orthorhombic LaYO3 (Pnma), O vacancy, site 8d at 0.19 0.57 0.69 | DD-RSH-CAM (remark: further charges may be stable) | (+2/+1) level relative to the valence band maximum 4.10 eV | (+2/+1) level's depth below the conduction band minimum 3.53 eV | (+1/0) level relative to the valence band maximum 5.09 eV | (+1/0) level's depth below the conduction band minimum 2.54 eV | (0/-1) level relative to the valence band maximum 6.19 eV | (0/-1) level's depth below the conduction band minimum 1.44 eV
monoclinic CuNb2O6 (P21/c), (011) surface, ending in O over O and O, from the bulk band edges | DFT-r2SCAN | E$_{vac}$ − E$_{VBM}$ 6.45 eV
tetragonal Sc$_{5}$Ag$_{4}$Zn (#123), (1 1 0) face, Sc$_{5}$Ag$_{4}$Zn-terminated, with Sc$_{5}$Ag$_{4}$Zn beneath | DFT-r2SCAN | directionally averaged tensile surface stress 1.1 N/m
rhombohedral Ca$_{2}$Pd$_{3}$Al (#166), (01$\bar{1}$2) face, terminated by half a layer of PdAl, with Ca beneath | DFT-r2SCAN | work function 3.32 eV
FeCo3Al2 (P4/mmm), (100) surface, ending in FeAl2 over 3 Co and, on the other side, ending in 3 Co over FeAl2 | DFT-r2SCAN | average surface energy 2.81 J/m² | isotropic part of the mean tensile surface stress 2.3 N/m
β′-molybdenum trioxide, (0 1 0) face, terminated by 2 O, with Mo$_{2}$O$_{3}$ beneath, from the bulk band edges | DFT-r2SCAN | EA 6.07 eV; vs experiment: MoO3 (Pnma): electron affinity 6.4 eV
monoclinic K$_{4}$Ge(P$_{2}$S$_{6}$)$_{2}$ (#15), (1 1 0) face, S-terminated, with K and 2 S beneath | r2SCAN+rVV10 | Δz of surface S (positive away from the slab center) -0.10 angstrom
rhombohedral Bi$_{2}$MgSe$_{4}$ (#166), Al incorporated on the Mg sublattice, Δμ at the growth limit of lowest defect ΔH$_{f}$ | r2SCAN+rVV10 with HSE06 band edges | E$_{form}$ (E$_{F}$ at midgap) 0.47 eV
rhombohedral YScMg$_{2}$Ag$_{4}$ (#166), (0001) face, Y-terminated, with Ag beneath | DFT-r2SCAN | work function 2.64 eV
tetragonal Sr$_{3}$GeO$_{5}$ (#130), Ni incorporated on the Ge sublattice, Δμ at the growth limit of lowest defect ΔH$_{f}$ | r2SCAN with HSE06 band edges (remark: further charges may be stable) | E$_{form}$ (E$_{F}$ at midgap) -0.22 eV
monoclinic Ca$_{3}$HfZr$_{2}$N$_{6}$ (#12), (1 1 $\bar{2}$) face, terminated by 3 N, with Ca$_{3}$HfZr$_{2}$ beneath | DFT-r2SCAN | Δz of surface N (positive away from the slab center) -0.10 angstrom
P2N6H10S (P21/c), Br on S's site | r2SCAN+rVV10 with HSE06 band edges | unpaired electron number in the q = +1 state 0.00 | unpaired electron number in the q = 0 state 1 | unpaired electron number in the q = -1 state 0.00
orthorhombic AlCrSe$_{3}$ (#36), (0 1 0) face, Se-terminated, with Se and Al beneath | r2SCAN+rVV10 | energy per unit area to cleave the crystal 18.8 meV/Å² | directionally averaged tensile surface stress 0.1 N/m
trigonal AgScS$_{2}$ (#164), Sr incorporated on the Ag sublattice, Δμ at the growth limit of lowest defect ΔH$_{f}$ | r2SCAN with HSE06 band edges (remark: further charges may be stable) | defect formation energy of the +1 charge state for E$_{F}$ at the valence band edge 0.07 eV | defect formation energy of the 0 charge state for E$_{F}$ at the valence band edge 2.00 eV
bixbyite indium oxide, Mo incorporated on the In sublattice paired with Sn incorporated on the In sublattice | DFT-HSE06 | binding energy (isolated defects minus complex) for ($\mathrm{Mo_{In}}$–$\mathrm{Sn_{In}}$)$^{+4}$ from $\mathrm{Mo_{In}}^{+3}$ + $\mathrm{Sn_{In}}^{+1}$ -1.01 eV | binding energy (isolated defects minus complex) for ($\mathrm{Mo_{In}}$–$\mathrm{Sn_{In}}$)$^{+3}$ from $\mathrm{Mo_{In}}^{+2}$ + $\mathrm{Sn_{In}}^{+1}$ -0.66 eV | binding energy (isolated defects minus complex) for ($\mathrm{Mo_{In}}$–$\mathrm{Sn_{In}}$)$^{+2}$ from $\mathrm{Mo_{In}}^{+1}$ + $\mathrm{Sn_{In}}^{+1}$ -0.39 eV
ZnSb2O4 (P42/mbc), Zn on Sb's site, in the growth that favours it most | r2SCAN with HSE06 band edges | E$_{form}$ (E$_{F}$ at midgap) 1.52 eV
m-hafnium oxide, Si incorporated on the Hf sublattice | DFT-r2SCAN | (+1/0) level relative to the valence band maximum 0.11 eV | (0/-1) level relative to the valence band maximum 3.89 eV
monoclinic Be$_{2}$Sn$_{2}$As$_{3}$P (#5), neutral vacancy on the Be sublattice, Be-rich limit | DFT-r2SCAN | E$_{form}$ 2.82 eV
monoclinic Sr$_{3}$Al$_{2}$Bi$_{4}$ (#15), (1 1 0) face, terminated by half a layer of Sr, with Bi beneath | r2SCAN+rVV10 | specific surface energy 0.65 J/m²
monoclinic LiCuCO$_{3}$ (#14), native O interstitial | DD-RSH-CAM (remark: further charges may be stable) | (-1/-2) level relative to the valence band maximum 3.84 eV | (-1/-2) level's depth below the conduction band minimum 1.69 eV
ZnIn3AsTe4 (P1), (013) surface, ending in InTe2 over ZnIn2AsTe and, on the other side, ending in Te over ZnIn2AsTe | r2SCAN+rVV10 | average surface energy 0.53 J/m² | offset of occupied surface levels above the VB edge 0.12 eV | isotropic part of the mean tensile surface stress 0.2 N/m
cubic Ti$_{2}$Rh$_{6}$B (#225), (1 1 0) face, terminated by 2 Rh, with Ti$_{2}$Rh$_{2}$B beneath | DFT-r2SCAN | work function 4.15 eV
ScHf4N5 (R-3m), (10-110) surface, ending in ScHf4N5 over ScHf4N5 | DFT-r2SCAN | work function 2.02 eV
Lu5GaS9 (P-1), Ga vacancy | DFT-HSE06 | (-1/-3) level relative to the valence band maximum 1.96 eV | (-1/-3) level's depth below the conduction band minimum 0.80 eV
wurtzite-derived Mg$_{2}$PN$_{3}$, Sc incorporated on the Mg sublattice | r2SCAN with HSE06 band edges | unpaired electron number in the q = +1 state 0.00 | unpaired electron number in the q = 0 state 1 | unpaired electron number in the q = -1 state 0.00 | unpaired electron number in the q = -3 state 0.00
luzonite-type Ga$_{0.75}$Al$_{0.25}$As, native As interstitial, Δμ at the growth limit of lowest defect ΔH$_{f}$ | r2SCAN with HSE06 band edges | E$_{form}$ (E$_{F}$ at midgap) 3.70 eV
AuNi<sub>4</sub>Tb(100) surface (No. 216), terminated by 2 Ni over Tb | DFT-r2SCAN | work function 4.34 eV
Au<sub>4</sub>CeZn<sub>2</sub>(211) surface (No. 139), terminated by Au over Zn | DFT-r2SCAN | directionally averaged tensile surface stress 0.1 N/m
cubic ScCrF$_{6}$ (#225), (1 0 0) face, F-terminated, with ScCrF$_{4}$ beneath, from the bulk band edges | r2SCAN+U | EA 5.15 eV
Ca3In2P4 (Pnnm), (110) surface, ending in P over In, Ca and P, from the bulk band edges | DFT-HSE06 | E$_{vac}$ − E$_{VBM}$ 4.69 eV
AgBa<sub>8</sub>N<sub>2</sub>(001) surface (No. 12), terminated by half a layer of Ag over 3 Ba | r2SCAN+rVV10 | specific surface energy 0.32 J/m²
rutile GeO2 (P42/mnm), F on O's site | DFT-HSE06 | (+1/0) level relative to the valence band maximum 3.71 eV | (+1/0) level's depth below the conduction band minimum 0.02 eV